[SevenNet-0 (machine-learned potential)] ordered Ba0.5Sr0.5Fe2Se4 in P4/m (remark: not the ground state): GH = 9.12 GPa, VRH-averaged elastic modulus E = 23.12 GPa, max. Γ phonon freq. (computed cell) = 306.6 cm⁻¹, Poisson's ratio (Hill) = 0.267, longitudinal wave speed cL in a polycrystal = 2.318 km s⁻¹, shear sound speed (polycrystalline) = 1.306 km s⁻¹
[r2SCAN+SOC] TaW7 in P-4m2, neutral W-site vacancy (V_W) (site 1 of 3), 32-atom cell, W-rich (remark: doubtful: it includes the strain energy of another functional's geometry): defect formation enthalpy ΔHf = 4.3 eV
[DFT (PBEsol)] ScZn2 in P6/mmm, neutral Zn antisite on the Sc site (Zn_Sc), 36-atom cell: mean density of states in a window of roughly ±0.4 eV centred on EF = 0.634 states/eV per atom
[r2SCAN+D3(BJ)] TaW3S4Se4 in Pmm2, As incorporated on the Se sublattice (As_Se) (next to 3 W), 1 in 8: a = 3.280 Å, unit-cell parameter b = 12.57 Å, c = 5.685 Å, ⟨dNN⟩ (dopant site, 3-fold coordination) = 2.535 Å, relative change in volume per atom = -0.432 %
[DFT (PBEsol)] ScBi3S6 in P21/m, (001) slab, 11.0 Å film: mean nearest-neighbor separation = 2.600 Å, film thickness t from the outermost nuclear positions = 9.258 Å, shortest nearest-neighbor distance = 2.544 Å
[PBEsol+DMFT] Mn3SnC in Pm-3m, P incorporated on the C sublattice (P_C), 1 in 8: maximum long-time d-shell magnetic moment in the paramagnetic phase = 3.152 μB, instantaneous d-shell moment (maximum over sites) = 3.399 μB
[HISS] KLiRhF6 in P312, (11-20) slab, 7.8 Å film: electron affinity χ = 7.0 eV
[r2SCAN+SOC] CdHg2STe2 in Imm2, Au incorporated on the Hg sublattice (Au_Hg) (next to 4 Te), 1 in 10 (remark: doubtful: it includes the strain energy of another functional's geometry): substitution energy = 0.8 eV
[HSE06 hybrid DFT] InAl4PSb4 in I-4, (100) surface, 14.4 Å film: electron affinity χ = 4.3 eV
[DFT-LDA] PbSbO2I in Cmcm, (100) slab, 11.5 Å film: electron affinity χ = 4.9 eV
[r2SCAN+D3(BJ)] Sn3O4 in P21/c, Li incorporated on the Sn sublattice (Li_Sn) (3-fold site), 16.7% Li: a = 7.602 Å, unit-cell parameter b = 4.895 Å, c = 5.766 Å, ⟨dNN⟩ (dopant site, 3-fold coordination) = 1.870 Å, relative change in volume per atom = -5.798 %
[r2SCAN meta-GGA] Hg3SSe2 in Cmc21: GH = 13.57 GPa, VRH-averaged elastic modulus E = 37.44 GPa, Poisson's ratio (Hill) = 0.380, longitudinal wave speed cL in a polycrystal = 3.017 km s⁻¹, shear sound speed (polycrystalline) = 1.328 km s⁻¹, Debye temperature from elastic constants = 146.2 K